First-principles data

formula, space group, system, functional, remark, result
water-solvated [SbF(OH)2(H2O)] complex, -, "singlet, see-saw structure", B3LYP-D4/C-PCM with no outer waters, -, interatomic distance between bonded antimony and fluorine atoms 2.021 angstrom; Sb–O(hydroxo) bond length 2.015 angstrom; antimony–water bond length 2.610 angstrom
monolayer GeS in the SnS structure, -, "at -2% strain along the zigzag axis with the other axis held, in a form with the polar displacement turned along the zigzag axis, on the polar form's lattice", r2SCAN+rVV10, "not checked against measurements; the gap closes away from the polar form, so it's sensitive to the k-mesh", relative energy (polar phase set to zero) 886.96 meV per 4-atom cell
amorphous In-Ga-Zn oxide (In:Ga:Zn = 1:1:2), -, "O atom (bonded to 2 In and 2 Zn; 2.59 Å from the defect) at an O vacancy holding one H (charge +1; as H on metal; the missing O was bonded to 2 In and 2 Zn; nearest metals Zn at 1.8 Å, In at 2.1 Å, In at 2.3 Å, Zn at 2.5 Å and In at 3.1 Å)", HSE06 on r2SCAN geometries, such values missed their lab check; a learned potential made the glass, ¹⁷O C_Q 1.56 MHz
missing aluminum atom at the C15 Al2La(100) surface terminated by lanthanum, -, "non-reconstructed surface, lowest-γ termination", DFT-PBEsol, not checked against measurements; its lowest form is La vacancy plus La on Al's site; this ideal face wouldn't be stable in equilibrium, ΔEf^eff vs. stoichiometric bulk at 300 °C 0.39 eV
"Si(110), with one H on each top Si atom", -, "etch step (*Si)(*SiH)SiF2 + HCl(g) → (*Si)SiClF2 + *SiH2 (HCl breaking the Si-Si chain bond; once the site has reacted with 1 HF), 1.25 nm² cell", transition-state theory on HSE06-D3(BJ)//r2SCAN+rVV10, r2SCAN+rVV10 missed its lab check on barriers, log base 10 of the number of barrier crossings per second per open site from the gas at 25 °C and 1 Torr -17.3; log base 10 of the number of barrier crossings per second per open site from the gas at 250 °C and 1 Torr -8.7; log base 10 of the number of barrier crossings per second per open site from the gas at 600 °C and 1 Torr -3.9; log10 of the rate constant in s⁻¹ for reaction from the adsorbed state at 25 °C -11.4; log10 of the rate constant in s⁻¹ for reaction from the adsorbed state at 250 °C -1.5
gas-phase reaction SiH3I → SiH3 + I, -, -, a collision-limit estimate on r2SCAN-D4//PBE0-D3(BJ), not checked against measurements, "upper-bound log10 k(p→∞) at 200 °C, with k in s⁻¹ -15.9; upper-bound log10 k(p→∞) at 300 °C, with k in s⁻¹ -10.2; upper-bound log10 k(p→∞) at 400 °C, with k in s⁻¹ -6.3"
clean NiAl(110) surface after uptake of 8.7 S atoms/nm², -, simulation cell with a 0.92 nm² cross-section parallel to the surface, r2SCAN+rVV10, "a rebuilt layer, which a real surface needn't reach", "mean Bader charge on the unmodified surface, lifted Al bonded to 3 added S 1.51 e; average Bader atomic charge after the modification, for lifted surface Al bonded to 3 of the added S 2.26 e; Al–Ni bond length before modification, averaged over the intact back bonds of raised surface Al bonded to 3 added S 2.482 angstrom; d_avg of uncleaved aluminum–nickel back bonds once the surface is modified (lifted surface Al carrying 3 added S) 2.603 angstrom"
CH3F(ads) on CoSi(100) with Co/Si termination, -, -, r2SCAN+rVV10//rev-vdW-DF2, the same calculation in rev-vdW-DF2 missed its lab check; the slab's lower magnetic state isn't used, "E_ads (negative if bound) -0.49 eV; formation energy (gas-phase references: CH4, HF, H2) 0.71 eV"
pristine Ru(0001), -, "reaction Ru(tmm)(CO)3 → Ru(tmm)(CO)2* + CO* (Ru(tmm)(CO)3 = tricarbonyl(trimethylenemethane)ruthenium) at a full inhibitor layer of benzaldehyde (bound by benzaldehyde → C7H5O* + ½ H2; 2.5 per nm²), cell footprint 1.57 nm²", optB88-vdW//r2SCAN+rVV10, "not checked against measurements; a spectator ligand has slipped on or left its metal; other bonds change too; the inhibitors move aside, over an unknown barrier", adsorbed-product state energy with respect to the isolated reactants 0.46 eV
monoclinic HfO2, P21/c, "F on O's site, charge 0, spin 1/2, on the O site with 3 Hf at a mean 2.08 Å, about C1 symmetry, nucleus: Hf with 7 O at 2.04 to 2.26 Å, 5.66 Å from the atom with the most spin", PBEsol on HSE06 geometries, -, local spin population from Voronoi analysis 0.015 electrons
amorphous WO3 with 4.1 OH/nm² (model of the native oxide on W), -, "reaction BuPO3H2 → O2P(OH)Bu* + H* (by O-H scission; BuPO3H2 = butylphosphonic acid), cell footprint 1.46 nm²", r2SCAN+rVV10, this method missed its lab check on barriers; a lower path may exist; one patch of a glass that a learned potential made, activation energy Ea referenced to the adsorbed state 0.42 eV; apparent activation energy relative to the separated reactants -1.24 eV
"methylated amorphous SiO2 (a model of SiOCH), with 2.8 Si-CH3 and 1.4 OH per nm²", -, "MoOCl4 adsorbed, 1.45 nm² cell", r2SCAN+rVV10, not checked against measurements; one patch of a glass that a learned potential made; the slab may have a lower form, "molecular E_ads, negative for exothermic adsorption -0.80 eV"
gaseous WF, -, name: tungsten monofluoride, ωB97X-D3(BJ), -, net Hirshfeld charge on the W atom 0.27 e; net Hirshfeld charge on the F atom -0.27 e; Hirshfeld spin density on W 4.88; Hirshfeld spin density on F 0.12
CH3O* on Al/Rh-terminated RhAl(110), -, 1.01 nm² of surface per periodic cell, rev-vdW-DF2, the surface itself rearranges, "surface work function at 7.9 adsorbates/nm² 3.20 eV; adsorbate Bader charge, averaged over the adlayer, at 7.9 adsorbates/nm² -0.85 e; surface work function at 8.9 adsorbates/nm² 3.24 eV; adsorbate Bader charge, averaged over the adlayer, at 8.9 adsorbates/nm² -0.84 e; surface work function at 9.9 adsorbates/nm² 2.97 eV; adsorbate Bader charge, averaged over the adlayer, at 9.9 adsorbates/nm² -0.84 e"
amorphous InGaZnO_x (In/Ga/Zn molar ratio 3/1/2), -, "In atom (bonded to 5 O; to 6 O without the defect; 2.56 Å from the defect) at an O vacancy (charge +2; the missing O was bonded to 3 In and 1 Zn; nearest metals In at 2.4 Å, In at 2.5 Å, In at 2.6 Å, Zn at 2.8 Å and In at 3.5 Å)", DFT (r2SCAN), "such values missed their lab check, which had only other elements; a learned potential made the glass", C_Q (e²qQ/h) of ¹¹⁵In -248 MHz; asymmetry ηQ of the quadrupole coupling tensor 0.52
a-Ta2O5 (4.7 OH/nm²), -, "reaction [C4H9S]* + Hf(NMe2)4 → NMe2* + [C4H9S]Hf(NMe2)3 (Hf(NMe2)4 = tetrakis(dimethylamido)hafnium) at a full inhibitor layer of butanethiol (bound by BuSH + OH* → C4H9S* + H2O; 3.1 per nm²), cell footprint 1.27 nm²", r2SCAN+rVV10, not checked against measurements; one patch of a glass that a learned potential made; the slab has a lower form, ΔE_rxn (separated reactants → separated products) -0.12 eV
atomic C adlayer on the Mo/Si-terminated (110) surface of tetragonal MoSi2, -, 1.25 nm² of surface per periodic cell, optB88-vdW//rev-vdW-DF2, not checked against measurements; lies above a mixture of thinner and denser layers in rev-vdW-DF2, "average formation energy per adsorbate at a coverage of 4.8 nm⁻², relative to gas-phase CH4 and H2 1.96 eV"
reaction Ir(EtCp)(chd)* → Ir(cyclo[CH2CHCHCHCHCH])(EtCp)* + H* on Ir(111) precovered with 7.4 O per nm², -, "1.61 nm² cell, chd: 1,3-cyclohexadiene", RPBE//rev-vdW-DF2, any barrier to entering the layer is left out, "apparent activation barrier, referenced to the gas-phase reactant 0.86 eV"
single gas-phase pair of neutral Nb and W atoms, -, "for the lowest state found, signed by the polarity of the tungsten end", scalar-relativistic r2SCAN, -, electric dipole moment at an internuclear distance of 0.35 Å -1.33 D; electric dipole moment at an internuclear distance of 0.4 Å -2.62 D; electric dipole moment at an internuclear distance of 0.45 Å 0.11 D; electric dipole moment at an internuclear distance of 0.5 Å -1.12 D; electric dipole moment at an internuclear distance of 0.6 Å -3.04 D; electric dipole moment at an internuclear distance of 0.7 Å -5.51 D
amorphous Ga-Zn oxide (Ga:Zn = 5:1), -, "Ga atom (neighbours O at 1.82, 1.84, 1.87 and 1.88 Å; nearest metal Ga at 3.08 Å; 4.63 Å from the defect) at an O vacancy (charge +1; the missing O was bonded to 3 Ga; nearest metals Ga at 1.8 Å, Ga at 2.1 Å, Ga at 2.6 Å, Ga at 3.1 Å and Ga at 3.1 Å)", DFT (r2SCAN), not checked against measurements; a learned potential made the glass; this method's Ga and In couplings were 30 to 70% too small in two measured radicals; the isotropic part lacks core polarization; this form is never the stable one in HSE06, isotropic hyperfine parameter for ⁶⁹Ga 90.6 MHz; gallium-69 principal hyperfine value of least magnitude 88.2 MHz; principal value of A(⁶⁹Ga) with the second-largest magnitude 88.2 MHz; ⁶⁹Ga hyperfine principal value (largest in magnitude) 95.3 MHz
GeH4 adsorbate on a hydroxylated TiO2(001) anatase surface with a terminal OH coverage of 4.7 per nm², -, "non-dissociative adsorption, θ = 0.78 nm⁻²", RPBE-D3//r2SCAN+rVV10, not checked against measurements; the real surface's reconstruction is left out, adsorption energy E_ads (negative = exothermic) -0.33 eV
sinoite (disilicon dinitride oxide), -, point defect Ti_Si, r2SCAN with HSE06 band edges, less sure for a partly filled d or f shell; a charge may not be stable; the host's gap may be too narrow; this method missed its lab check, trap level Et − Ev (1−/2−) 6.22 eV; trap depth Ec − Et (1−/2−) 0.40 eV
cubic aluminum (Al), Fm-3m, "unsupported (111) film with a thickness of 2.99 nm, made, 13 ML, T = 300 K, I ∥ [1-21]", RPBE on rescaled r2SCAN geometries, not checked against measurements, width-normalised ballistic conductance for a chemical potential shift of -0.2 eV 48.6 G₀/nm; width-normalised ballistic conductance for a chemical potential shift of -0.1 eV 46.3 G₀/nm; width-normalised ballistic conductance for a chemical potential shift of +0.1 eV 47.8 G₀/nm; width-normalised ballistic conductance for a chemical potential shift of +0.2 eV 49.9 G₀/nm
a-Al2O3 (7.2 OH/nm²), -, "Br atom (in Br3Si; bonded to Si; one of 3 alike) of reacted SiBr4 (split into Br3HOSi (with OH from the slab, with no bond to the surface) and Br (on Al)), adsorbate coverage of 0.90 per nm²", HSE06 ΔSCF on r2SCAN+rVV10 geometries, "its lab check passed, but had no case like this; one small patch, and a learned potential made the glass; the surface is metastable, as it has a lower form; other products may be lower", "Br 3d5/2 BE (vs. E_vac of the adsorbate-free surface, one-point calibration to experiment) 75.26 eV"
gas-phase ion-pair formation e⁻ + Ru(MeCp)2 → Ru(MeCp)⁺ + MeCp⁻ + e⁻, -, -, ωB97M-V//ωB97X-D3(BJ), not checked against measurements, thermochemical onset at 0 K 9.81 eV
"slab model of the orthorhombic Pca21 ZrO2 (111) surface (free-standing, 8 cation layers)", -, "P ∥ c, 4 H2O(ads) per face and 1 H⁺ transferred (+ face → − face) per 46 Å² cell", r2SCAN+rVV10, not checked against measurements; some molecules are loosely bound and turn easily; sensitive to the arrangement of H; the k-mesh can miss a band edge, "electron affinity (EA) based on the bulk conduction band edge, on the face with positive polarisation charge 1.92 eV; electron affinity of the P− face measured from the bulk EC 0.96 eV"
single gas-phase pair of neutral Cl and Re atoms, -, "screened-to-unscreened ratio of the internuclear potential, for the lowest state found", scalar-relativistic r2SCAN, "not checked against measurements; lacks spin-orbit coupling, which matters here", screening function Φ(R = 1.6 Å) 0.000468; screening function Φ(R = 1.8 Å) -7.46e-05; screening function Φ(R = 2 Å) -0.000321
antipolar orthorhombic (Pbca) ZrO2 with Gd on 6.25% of the cation sites and compensating vacancies on 1.56% of the O sites, -, "clamped to the polar phase's (111) plane at -3% biaxial strain, in its own lowest orientation, one quasi-random Zr30Gd2O63 cell", HSE06 on r2SCAN+rVV10 geometries, not checked against measurements; 4f levels left out, calculated energy band gap (counting any defect levels) 5.18 eV
gaseous thd⁺, -, "rearranged, cation of: the neutral radical of the 2,2,6,6-tetramethyl-3,5-heptanedionato ligand", ωB97M-V//ωB97X-D3(BJ), -, 2S+1 (ground state) 1
surface step CHCHCHC(ads) → CHCHCH(ads) + C(ads) on C54-phase TiSi2(111) with Si termination, -, -, rev-vdW-DF2, "the saddle has no imaginary mode on a rigid slab; the barrier may be too low, as DFT didn't follow the whole path", transition-state C–C bond length for the bond being broken 2.34 angstrom; net charge on the adsorbate at the saddle point (Bader partitioning) -3.62 e; ZPE difference between transition state and initial state -0.11 eV
clean (100) surface of TiN, -, "RuO4 adsorbed on a full inhibitor layer of ethanol (bound by EtOH → C2H5O* + ½ H2; 6.7 per nm²), less one molecule per cell,, cell footprint 1.78 nm², gas pressure set to 10 Pa", transition-state theory on r2SCAN+rVV10, not checked against measurements; with estimated vibrations, "log10 θeq of the intact molecule at 250 °C, neglecting reactions 0.0"
Sn at the Σ7 (321)[-111] symmetric tilt grain boundary in fcc Au, -, "substituting for Au 2.6 Å from the boundary plane, one solute atom per 0.95 nm²", DFT (r2SCAN), this method missed its lab check, "dopant or impurity segregation energy, bulk Au substitutional site as zero (negative if trapped) -0.23 eV"